Computed values

crystal & space group & system & theory & density of states within about 0.2 eV of the Fermi level [states/eV per atom] \\
\hline
orthorhombic AgPdZr$_4$ & Cmmm & at the lattice parameters of Zr$_4$PdCu & HSE06 hybrid DFT & 0.334 \\